DFT results

[PBEsol] CuRuBaGe₂ (#119): bulk modulus B = 66 GPa
[PBEsol] Y3Ru2Cu (P4/mmm): bulk modulus B = 101 GPa
[optB88-vdW] AlNbO4 (F-43m): bulk modulus B = 90 GPa
[r2SCAN] ZnAl₅V₂ (#65): bulk modulus B = 132 GPa
[SevenNet-0 (machine-learned potential)] RuLiBr₄ (#82): bulk modulus B = 10 GPa
[LDA] AuCaSrAs (#216): bulk modulus B = 59 GPa
[HSE06] InIrO₄ (#109): bulk modulus B = 218 GPa
[PBEsol] Rh₃Ge₂ (#164): bulk modulus B = 201 GPa